First-principles data

When Au1 Sn2 Sr1 in Cmcm is calculated with DFT (r2SCAN), the density of states N(E) averaged over approximately EF ± 0.2 eV is 0.313 states/eV per atom. We ran DFT (r2SCAN) on NiAs-type chromium(II) sulfide (on the lattice of TiS) and found that its density of states N(E) averaged over approximately EF ± 0.2 eV is 0.559 states/eV per atom, its avg. Fermi velocity vF is 3.803 10⁵ m/s, its near-EF spin polarization is 19.79 %, its shear modulus (VRH average) is 53.59 GPa, its Hill-averaged Young's modulus is 90.21 GPa and its C11 is 111.2 GPa. When Pt5CuP in P4/mmm (-1.5% biaxial strain in the (001) plane) is calculated with DFT (r2SCAN), the density of states N(E) averaged over approximately EF ± 0.2 eV is 0.662 states/eV per atom, the E_strain is 7.455 meV atom⁻¹ and the average of the two in-plane principal stresses (tension taken as positive) is -5.710 GPa. When C15 TiCr2 is calculated with r²SCAN+rVV10, the density of states N(E) averaged over approximately EF ± 0.2 eV is 0.498 states/eV per atom. We ran DFT (r2SCAN) on MnIrCoPb in F-43m and found that its density of states N(E) averaged over approximately EF ± 0.2 eV is 0.356 states/eV per atom, its avg. Fermi velocity vF is 6.004 10⁵ m/s, its near-EF spin polarization is 27.23 %, its shear modulus (VRH average) is 51.68 GPa, its Hill-averaged Young's modulus is 139.8 GPa and its C11 is 193.9 GPa. When Co3 Nb4 in P6/mmm is calculated with WC, the density of states N(E) averaged over approximately EF ± 0.2 eV is 0.976 states/eV per atom. When Cu2 Ga4 Sc1 in I4/mmm (at 8 GPa) is calculated with DFT (LDA), the density of states N(E) averaged over approximately EF ± 0.2 eV is 0.424 states/eV per atom. When Ga3 Pd1 Y4 in Imm2 is calculated with DFT (r2SCAN), the density of states N(E) averaged over approximately EF ± 0.2 eV is 0.654 states/eV per atom. When AlB2-type niobium diboride in P6/mmm is calculated with hybrid DFT (HSE06), the density of states N(E) averaged over approximately EF ± 0.2 eV is 0.269 states/eV per atom and the avg. Fermi velocity vF is 10.46 10⁵ m/s. When a two-dimensional (2D) nanosheet of Ga2 Ge1 Se4 is calculated with r²SCAN+rVV10, the density of states N(E) averaged over approximately EF ± 0.2 eV is 0.199 states/eV per atom. When ordered PbHgSe0.5Te1.5 in R-3m is calculated with BEEF-vdW, the density of states N(E) averaged over approximately EF ± 0.2 eV is 0.237 states/eV per atom. When C2 Mo2 N3 Ti3 in R3m (at 5 GPa) is calculated with DFT (LDA), the density of states N(E) averaged over approximately EF ± 0.2 eV is 0.492 states/eV per atom.